First-principles data

Lu2NbVO8 (I-4, no. 82) by HSE => volume 11.8 Å³/atom